compound; system; functional; remark; E_a (from the adsorbed state) [eV]; transition-state energy relative to the separated reactants [eV]; ΔE‡_rev (adsorbed products → TS) [eV]; overall E_a (max. rise from any state to a later state, incl. desorption) [eV]
amorphous SiO2 with 4.1 OH per nm²; "reaction O-H* + Si2Cl6 → O-SiCl3* + SiHCl3 (first ligand exchange; SiCl3 = trichlorosilyl), 1.45 nm² cell"; r2SCAN+rVV10; "this method missed its lab check on barriers; a lower path may exist; one patch of a glass that a learned potential made"; 1.64; 0.92; 2.97; 1.64